Calculations on Ir2MnW (space group P4/mmm) with DFT-r2SCAN yield a formation energy of -0.27 eV atom⁻¹.
Calculations on CaTiSi2O7 (space group C2) with DFT-HSE06 yield a calculated band-gap energy of 4.87 eV.
Calculations on cobalt(II) metasilicate orthopyroxene with r²SCAN+U yield a splitting between the top valence band and the next same-spin band of 0.00 eV.
With r²SCAN + SOC, we obtain for Zn2CoTi3 (space group P4/mmm) a spin magnetization of 0.19 T.
With r²SCAN+rVV10, we obtain for C13H10ClNO (space group P-1) a valence-band hole effective mass at an angle of 9° to the reciprocal axis c* of 4.6 mₑ, a mh* (4° from a) of 11 mₑ and a hole effective mass mh* at 8° from [010] of 16 mₑ.
Calculations on ZnAu6Cu2 (space group P4_2/mnm) with DFT-r2SCAN yield an unscreened Drude plasma frequency ħω_p of 7.25 eV, a smallest principal value of unscreened ħω_p of 6.89 eV, a plasmonic FOM (−Re ε/Im ε) at 633 nm of 2.5, an opaque-surface solar absorptance α_sol of 21 %, a T_lum (film thickness 10 nm) of 48 % and a spectral width of the indefinite-permittivity range of 0.00 eV.
Calculations on Fe3Mn5Ca4Sr4O24 (space group P1) with r²SCAN+U yield an atomic volume of 10.8 Å^3/atom.
Calculations on cobalt disilicide (space group Cmce) with DFT-r2SCAN yield an unscreened Drude plasma frequency ħω_p of 4.32 eV, a smallest principal value of unscreened ħω_p of 2.08 eV, an opaque-surface solar absorptance α_sol of 49 %, a T_lum (film thickness 10 nm) of 41 % and an average interband ε₂ between 800 and 2500 nm of 24. Experiment gives CoSi2 (Fm-3m) a plasma energy of 5.8 eV (optical).
With r²SCAN+rVV10, we obtain for NbBr2Cl2 (space group Immm) an atomic volume of 26.6 Å^3/atom.
Calculations on Al3Ga2Zn2 (space group P-1) with DFT-r2SCAN yield a Zn 3d PDOS per atom integrated over occupied states of 9.9, a mean energy of the filled zinc 3d states measured from the Fermi level of -7.85 eV, a Ga 4s PDOS per atom integrated over occupied states of 1.2, a mean energy of the filled gallium 4s states measured from the Fermi level of -6.07 eV, a Ga 4p PDOS per atom integrated over occupied states of 2.3 and a mean energy of the filled gallium 4p states measured from the Fermi level of -4.08 eV.
Calculations on AlNi5Se8 (space group F-43m) with DFT-r2SCAN yield an Al 3p PDOS per atom integrated over occupied states of 1.7, a Ni 3d PDOS per atom integrated over occupied states of 8.6, a mean energy of the filled nickel 3d states measured from the Fermi level of -2.58 eV, a Se 4p PDOS per atom integrated over occupied states of 4.6 and a mean energy of the filled selenium 4p states measured from the Fermi level of -3.66 eV.
With DFT-r2SCAN, we obtain for Hf4S (space group P2/c) a Hf 5d PDOS per atom integrated over occupied states of 3.0, a mean energy of the filled hafnium 5d states measured from the Fermi level of -1.97 eV, a S 3p PDOS per atom integrated over occupied states of 4.4 and a mean energy of the filled sulfur 3p states measured from the Fermi level of -6.32 eV.